YFe4Si2 (Pnnm) by r2SCAN (remark: metallic, and in good metals electrons carry most of the heat) → K/G 1.78, P-wave velocity VP 6.20 km/s, shear sound velocity 3.51 km/s, mean sound speed 3.91 km/s, θD 480 K, glass limit of κ_lat 1.3 W/m-K